formula & space group & system & method & remark & result \\
\hline
ZrSn$_{3}$S$_{8}$ & P2/m & - & PBE+D3(BJ) & - & orientationally averaged effective hole mass (harmonic average) 0.467 m₀ \\
Li$_{2}$CO$_{3}$ & C2/m & - & r2SCAN+D3(BJ) & doubtful & orientationally averaged effective hole mass (harmonic average) 2.572 m₀ \\
Cs$_{2}$Li$_{2}$BrCl$_{3}$ & P$\bar{4}$m2 & - & revPBE+D3(BJ) & doubtful & orientationally averaged effective hole mass (harmonic average) 1.047 m₀ \\
TeSe$_{11}$ & C2 & - & rVV10 & doubtful & orientationally averaged effective hole mass (harmonic average) 0.270 m₀ \\
Ba3CaZr4O12 & P-42m & - & DFT (LDA) & - & orientationally averaged effective hole mass (harmonic average) 4.149 m₀ \\
high-pressure rhombohedral KO$_{3}$Cl & - & - & r2SCAN+D3(BJ)-ATM & - & orientationally averaged effective hole mass (harmonic average) 2.366 m₀; highest Γ-point phonon frequency of the simulation cell 972.7 cm^-1 \\
1T-HfSe2 & P-3m1 & sheet, 3 layers & PBE+D3(BJ) & doubtful & orientationally averaged effective hole mass (harmonic average) 0.179 m₀ \\
Cu$_{2}$InGaO$_{4}$ & P$\bar{3}$m1 & - & revPBE+D3(BJ) & doubtful & orientationally averaged effective hole mass (harmonic average) 2.797 m₀ \\
Hf2TiS6 & C2/m & sheet, 2 layers & DFT (LDA) & doubtful: the cells may differ in a second way, such as a distortion that only some of them made, so their differences needn't come from the stated change & orientationally averaged effective hole mass (harmonic average) 0.203 m₀ \\
Hf$_{2}$TiSnS$_{8}$ & - & two-dimensional structure & GLLB-SC & - & orientationally averaged effective hole mass (harmonic average) 0.399 m₀ \\
HfSnCl$_{8}$ & P2 & - & DFT (LDA) & doubtful & orientationally averaged effective hole mass (harmonic average) 2.404 m₀ \\
WMoS$_{2}$Se$_{2}$ & Cm & - & LDA (VWN) & - & orientationally averaged effective hole mass (harmonic average) 0.871 m₀ \\
Hf$_{2}$GeSiO$_{8}$ & C2/m & - & DFT-r2SCAN & - & orientationally averaged effective hole mass (harmonic average) 1.699 m₀ \\
MoSTe & R3m & - & DFT (LDA) & - & orientationally averaged effective hole mass (harmonic average) 0.853 m₀ \\
Na$_{3}$LiH$_{4}$ & Pm$\bar{3}$m & - & DFT (LDA) & - & orientationally averaged effective hole mass (harmonic average) 0.938 m₀ \\
LaYTa$_{2}$O$_{8}$ & P2 & - & DFT-PBEsol & - & orientationally averaged effective hole mass (harmonic average) 1.984 m₀; ΔH$_{mix}$ relative to YTaO$_{4}$ (P2/c) and LaTaO$_{4}$ (P2/c) 12.76 meV atom⁻¹ \\
Ga$_{8}$Se$_{5}$Te$_{3}$ & - & two-dimensional structure & MS2 & - & orientationally averaged effective hole mass (harmonic average) 2.529 m₀ \\
Hg$_{2}$As$_{3}$I & C2/c & - & DFT-PBE & doubtful & orientationally averaged effective hole mass (harmonic average) 0.709 m₀ \\
CsK$_{3}$Li$_{2}$La$_{2}$Cl$_{12}$ & P$\bar{4}$m2 & - & DFT-PBE & doubtful & orientationally averaged effective hole mass (harmonic average) 2.019 m₀ \\
Bi$_{2}$PCl$_{2}$I & Pmn2$_{1}$ & - & DFT (LDA) & - & orientationally averaged effective hole mass (harmonic average) 0.860 m₀; Voigt–Reuss–Hill shear modulus 9.68 GPa; Young's modulus (Voigt–Reuss–Hill average) 25.59 GPa; Hill-averaged Poisson ratio 0.321 \\
YScAl2O6 & R32 & - & RPBE & - & orientationally averaged effective hole mass (harmonic average) 0.971 m₀ \\
AlIn$_{2}$Ga$_{3}$P$_{6}$ & Cm & - & r2SCAN+rVV10 & - & orientationally averaged effective hole mass (harmonic average) 0.251 m₀ \\
BN & P$\bar{6}$m2 & two-dimensional structure, 1 layer thick & MS2 & - & orientationally averaged effective hole mass (harmonic average) 0.655 m₀ \\
ScZnAlO$_{4}$ & R3m & - & DFT (LDA) & doubtful & orientationally averaged effective hole mass (harmonic average) 1.716 m₀ \\